Calculated properties

PBEsol gives ScGaAl2N4 [R3m] a minimum optical phonon frequency ω_min at the Γ point (imaginary modes negative) of 130.9 cm-1, a relative permittivity ε_r (electronic contribution, averaged over directions) of 7.285, a lattice thermal conductivity at 300 K, averaged over x, y and z of 10.87 W/(m·K), a κ_L (⊥ c, 300 K) of 13.00 W/(m·K), an average κ_L at 300 K (isotopically pure) of 10.92 W/(m·K) and a polarization-averaged long-wavelength refractive index of 2.699.